Simulation summary

copper sulfate (P-42c), (101) surface, 11.8 Å film | HSE06 hybrid DFT | maximum local spin moment 0.812 μ_B